formula, space group, system, theory, remark, result
the gas-phase dissociation Al(CF3)Cl2 → Al(CF3)Cl + Cl, -, -, r2SCAN-D4//ωB97X-D3(BJ), not checked against measurements, bond dissociation energy at 0 K 4.91 eV
intermediate complex in the ligand exchange ScBr3 + BH3 → ScHBr2 + BH2Br in the gas phase, -, "singlet, with both the old and the new bonds", ωB97X-D3(BJ), -, entropy change from the isolated reactants at 298 K and 1 bar -143.3 J/(mol K); internuclear distance R(Sc–B) of the additional bond between the two reactant fragments 2.36 Å; Sc-B Mayer bond order (extra bond between the reactants) 0.35; internuclear distance R(Sc–H) of the additional bond between the two reactant fragments 2.14 Å; Sc-H Mayer bond order (extra bond between the reactants) 0.20; Σq_Hirshfeld (atoms of reactant 1) 0.13 e
diamond cubic Si, -, "vacancy–F defect pair (Va_{Si}–F_{i}), net spin 1 μB at charge 0 and 2 μB at charge -1", HISS, the spin is unsure; such values missed their lab check, "reorganization energy in charge state 0, from the optimized geometry of charge state -1 0.02 eV; Huang–Rhys factor S for relaxation in charge state 0 from the geometry of charge state -1 1.8; energy of the effective phonon mode at charge 0, 1D configuration coordinate for the 0/-1 transition 13 meV; reorganization energy in charge state -1, from the optimized geometry of charge state 0 0.27 eV; Huang–Rhys factor S for relaxation in charge state -1 from the geometry of charge state 0 20; energy of the effective phonon mode at charge -1, 1D configuration coordinate for the 0/-1 transition 13 meV"
a free-standing (010) film of 2 cation layers cut from polar orthorhombic (Pca21) HfO2, -, "polar axis c, bare", PBEsol on r2SCAN+rVV10 geometries, not checked against measurements, surface energy γ (mean of both faces) 1.79 J m-2; ΔE_tot w.r.t. the bulk P21/c phase 1533.0 meV per cation; E_rel of the parent crystal (reference: bulk monoclinic P21/c) 60.0 meV per cation; absolute difference in E_vac between the top and bottom surfaces 0.01 eV
polar orthorhombic (Pca21) Hf0.5Zr0.5O2 with La on 6.25% of the cation sites and compensating vacancies on 1.56% of the O sites, -, "(001) film at 0% biaxial strain, one quasi-random Hf15Zr15La2O63 cell", DFT-LDA, not checked against measurements, "mean strain-clamped static permittivity, electronic plus ionic 23.7; clamped out-of-plane dielectric constant of the film (static) 25.0; average ion-clamped dielectric constant ε∞ 5.29; static relative permittivity εr along the long axis a at constant strain 20.9; static dielectric constant along b at fixed strain 25.1; low-frequency dielectric constant along [001], the polar axis, at constant strain 25.0"
unpassivated ZrN(100) surface, -, "etch step CCl4(g) → CCl3 (on 2 Zr) + Cl (on 1 Zr), where the CCl3 is held only through its Cl, with no bond from its C to the surface (CCl4 breaking its C-Cl bond), 1.36 nm² cell", r2SCAN+rVV10, not checked against measurements; a far lower form of the product probably exists; its electronic state is in doubt, ΔE from the separated reactants to the product -4.51 eV
amorphous InGaZnO4 with a low mass density of 5.24 g cm⁻³, -, "O atom (neighbours Zn at 2.04 Å (which has 4 O), In at 2.08 Å (5 O), In at 2.14 Å (5 O), In at 2.16 Å (6 O)), defect-free, quenched sample 4", HSE06 ΔSCF on r2SCAN geometries, not checked against measurements; a learned potential made the glass, "O 1s chemical shift in binding energy, referenced to the average of all O sites in the defect-free film -0.33 eV"
Cu2O, Pn-3m, "interstitial Na, in the lowest form on its migration path", DFT (PBEsol), not checked against measurements, relaxation volume in charge state +1 with the Fermi level at the valence band maximum -1.1 Å3; Ω_rel for q = +1 with EF at the conduction-band minimum 1.9 Å3
wurtzite AlN doped with 33.3% In on the cation sites, -, "(0001) film at -2% biaxial strain, one quasi-random Al32In16N48 cell, single domain", DFT (r2SCAN), not checked against measurements, e33 0.95 C/m²; e31 -0.70 C/m²; e15 -0.50 C/m²; effective e31 of a clamped film -0.97 C/m²
"aqueous Ge(OH)F2-OGe(OH)3 + OH⁻ reaction (Ge–O cleavage, GeO2 cluster model)", -, "3 further explicit waters, etchant at 1 mol/L, associative path", r2SCAN-D4/SMD//B3LYP-D4, this method missed its lab check, "overall free-energy barrier ΔG‡ (25 °C, largest climb from the reactants or any earlier minimum) 46.9 kJ mol⁻¹; log10 of the Eyring rate constant per bond (s⁻¹) at 25 °C and 1 M etchant 4.6"
antipolar orthorhombic (Pbca) Hf0.5Zr0.5O2 with Lu on 3.12% of the cation sites and Ta on 3.12% of the cation sites, -, "stress-free, one quasi-random Hf15Zr15LuTaO64 cell", DFT (r2SCAN), not checked against measurements, "shortest axis of the pseudocubic unit cell 5.026 Å; pseudocubic lattice parameter bpc, with apc ≤ bpc ≤ cpc 5.082 Å; longest pseudocubic lattice constant 5.249 Å"
gas-phase reaction MgCpH → MgCp + H, -, -, a collision-limit estimate on CCSD(T)//PBE0-D3(BJ), not checked against measurements, upper-limit estimate of log10(k∞ / s⁻¹) at T = 200 °C -16.5; upper-limit estimate of log10(k∞ / s⁻¹) at T = 300 °C -10.8; upper-limit estimate of log10(k∞ / s⁻¹) at T = 400 °C -6.8
bare (100)-oriented germanium surface with asymmetric dimers in a primitive (2×2) pattern, -, "C atom (bonded to 3 H and O) of intact adsorbed MeOH, coverage 0.78 per nm²", r2SCAN ΔSCF on r2SCAN+rVV10 geometries, not checked against measurements, initial-state part of the C 1s shift (relative to C bonded to 3 H and O in gaseous MeOH) 1.57 eV
C on Si's site near the interface of SiO2 on the polar faces of 4H-SiC, -, "1.4 Å into the 4H-SiC from interface 2, the C face, (000-1), of 4H-SiC against SiO2, at a site bonded to 4 C", hybrid DFT (HSE06), one site in one model; one charge is only metastable; includes a wider rearrangement of the stack; this method missed its lab check, "trap energy ET − EV for the 0/-2 transition, with EV of 4H-SiC 3.48 eV; E_CBM − ε(0/-2) in 4H-SiC -0.34 eV; defect level (0/-2) above EV of a-SiO2 5.84 eV; (0/-2) charge transition level below the CBM of amorphous SiO2 1.63 eV; trap energy ET − EV for the -1/-2 transition, with EV of 4H-SiC 3.32 eV; E_CBM − ε(-1/-2) in 4H-SiC -0.19 eV"
A-La2O3, -, interstitial Au (Au_{i}), r2SCAN with HSE06 band edges, a lower state may be missing, "zero-phonon energy for electron capture at a centre of charge +3 3.63 eV; lattice reorganization energy λ (e⁻ capture, initial q = +3) 1.38 eV; mean phonon energy ħω for electron capture at q = +3 63 meV; classical activation energy for non-radiative electron capture by a centre of charge +3 0.92 eV; spectral width of the emission at T = 300 K (e⁻ capture, initial q = +3) 0.76 eV"
the aqueous cleavage of the Si-N bond of Si(NH2)F2-NHSiH3 (a cluster model of silicon nitride) by water (helped by H3PO4), -, "3 further explicit waters, etchant at 1 mol/L, associative path", ωB97M-V/SMD//B3LYP-D4, "this method missed its lab check; probably overstates the barrier, as another protonated group would leave first; ωB97M-V's Si-N barriers are far below those from measured etch rates", "overall free-energy barrier ΔG‡ (25 °C, largest climb from the reactants or any earlier minimum) 61.8 kJ mol⁻¹; log10 of the Eyring rate constant per bond (s⁻¹) at 25 °C and 1 M etchant 2.0"